Task: estimate the DFT-LDA result for a sheet of Pt2SSe3 [P2/m] (2 layers).
Answer: electron affinity 5.0 eV

Q: What does DFT (PBE) give for the (010) surface of Ge2STe [Cm] (8.1 Å film)?
A: The computed smallest direct gap is 1.127 eV.

Q: What does DFT (PBEsol) give for AlIn₂O₆Sc [R3]?
A: The hole mass (harmonic mean over directions) is 1.552 m_e, the shear modulus (Hill average) is 77.28 GPa, the Young's modulus (Hill average) is 203.4 GPa, the elastic constant C11 is 321.1 GPa, the elastic constant C12 is 164.4 GPa and the elastic constant C13 is 116.7 GPa.

Q: What does WC give for C₂GaV (112̄0) [P6₃mc] (4.9 Å film)?
A: The ionization energy is 4.3 eV.

Q: What does HSE06@PBE give for the (010) surface of LiSbSe2 [P21/m] (17.2 Å film) (remark: doubtful: the step to a band edge, which was taken from another method's bands, may not hold here)?
A: The computed smallest direct gap is 0.737 eV.

Task: estimate the HSE06@PBE result for a 2D sheet of Sb₂SeTe₂ [Pm] (1 layer) (remark: doubtful).
Answer: ionization energy 5.3 eV

Task: estimate the DFT (PBEsol) result for Bi substituting for Ge (site 3 of 5) in SiGe [R3m] (1 in 20).
Answer: substitution energy 1.5 eV

Task: estimate the DFT (PBEsol) result for CoMoSi (110) [F4̄3m] (3.9 Å film).
Answer: net magnetic moment 0.1 μB/atom

Q: What does rev-vdW-DF2 give for a 2D sheet of BN [P6̄m2] (2 layers)?
A: The mean distance to the nearest neighbour is 1.450 Å, the height between the outermost atoms is 3.301 Å and the mean spacing of the layers is 3.300 Å.

Task: estimate the rev-vdW-DF2 result for a 2D sheet of ordered SnSe₀.₂₅S₀.₇₅ [Pm] (1 layer).
Answer: cleavage energy 0.5 J/m2

Task: estimate the DFT (PBEsol) result for AlInO₃ [R3c].
Answer: hole mass (harmonic mean over directions) 2.686 m_e and highest zone-centre vibration of the computed cell 676.4 cm⁻¹

Q: What does SCAN give for a sheet of Ge4TeS3?
A: The ionization energy is 4.6 eV.

Q: What does DFT (PBE) give for a neutral native Pb interstitial (Pbᵢ) in HfO₆Pb₂Ti [Pmm2] (30-atom cell)?
A: The computed widest gap near the Fermi level is 0.992 eV and the computed gap between filled and empty levels is 0.057 eV.

Task: estimate the DFT (PBEsol) result for PdRh (110) [P4/mmm] (7.7 Å film).
Answer: work function 5.3 eV

Task: estimate the DFT (PBEsol) result for Al incorporated on the Ni sublattice (Al(Ni)) in rock salt NiO (6.25% Al) (remark: not the ground state; doubtful: the cells may be in different spin or electronic states, so their differences needn't come from the stated change).
Answer: lattice constant a 4.114 Å and change in volume per atom 1.246 %

Q: What does DFT (PBEsol) give for a neutral Mo-on-Al antisite (site 2 of 5) in WMoAl10 [P312] (48-atom cell)?
A: The mean outward shift of the defect site's first shell of neighbours is 0.001 Å and the largest shift of a host atom is 0.030 Å.

Task: estimate the HSE06 hybrid DFT result for Ru substituting for Ti (site 2 of 2) in BaSr2Ti3O9 [P-3m1] (1 in 6) (remark: doubtful).
Answer: computed widest gap near the Fermi level 1.052 eV, net spin moment of the cell 2 μB and largest spin moment on one atom 1.165 μB

Task: estimate the LDA (VWN) result for ZrNCl [R-3m].
Answer: hole mass (harmonic mean over directions) 0.893 m_e

Q: What does DFT (PBE) give for a neutral native B interstitial (Bᵢ) in B₆PtRh₅ [R32] (24-atom cell, from the pure elements) (remark: doubtful: it includes the strain energy of another functional's geometry)?
A: The formation energy is 3.4 eV.

Q: What does MACE-MPA-0 (machine-learned potential) give for Ge3C [P-4m2]?
A: The volume is 17 Å³/atom.

Task: estimate the DFT-LDA result for Al₂CTe (112̄0) [R3m] (7.2 Å film).
Answer: ionization energy 4.7 eV

Q: What does r2SCAN meta-GGA give for In substituting for Sn in SnGe3 [P-6m2] (12.5% In)?
A: The lattice constant a is 4.166 Å, the lattice constant c is 13.73 Å, the mean distance from the doped site to its 4 nearest neighbours is 2.636 Å and the change in volume per atom is -0.098 %.

Q: What does DFT (PBE) give for cubic CsI (110) (13.2 Å film)?
A: The electron affinity is 1.6 eV.
Experiment gives CsI (Pm-3m) an electron affinity of 0.1 eV.

Task: estimate the DFT (PBE) result for Ta incorporated on the Ti sublattice (Ta(Ti)) in C₃Mo₂Nb₃Ti [P3m1] (1 in 4).
Answer: substitution energy 0.0 eV

Task: estimate the DFT (PBE) result for Al₃AsGaSb₃ (112̄0) [R3m] (8.6 Å film).
Answer: mean distance to the nearest neighbour 2.600 Å, distance between the film's outermost nuclei 7.267 Å and shortest distance between two atoms 2.450 Å

Task: estimate the r²SCAN+SOC result for Ga incorporated on the Si sublattice (Ga(Si)) (10-fold site) in Si₄TaTi [F222] (1 in 24) (remark: doubtful: it includes the strain energy of another functional's geometry).
Answer: substitution energy 0.3 eV

Task: estimate the DFT (PBEsol) result for SnSiS2Se2 [C2].
Answer: hole mass (harmonic mean over directions) 0.627 m_e and highest zone-centre vibration of the computed cell 539.2 cm⁻¹

Task: estimate the PBEsol+D3(BJ) result for a 2D sheet of Sb₂Te₃ [R3̄m] (3 layers).
Answer: ionization energy 4.4 eV

Q: What does DFT (PBEsol) give for a (001) film of ZrGeO4 (about 10 Å thick, with Se for the outermost O)?
A: The electron affinity is 4.5 eV.

Task: estimate the r²SCAN0 result for Al₄As₃InSb₂ [Cm] (remark: doubtful: it includes the strain energy of another functional's geometry).
Answer: energy of mixing from In5As3Sb2 and Al5As3Sb2 in the Cm structure 7.421 meV/atom

Task: estimate the r2SCAN meta-GGA result for a (100)-oriented film of MoSi₂Ti (about 8 Å thick (on the ordered crystal's own axes)).
Answer: density of states within about 0.2 eV of the Fermi level 0.664 states/eV per atom

Task: estimate the DFT (PBE) result for ordered Hf₀.₅Zr₀.₅N [P6̄m2].
Answer: elastic constant C44 112.0 GPa and Poisson's ratio (Hill average) 0.253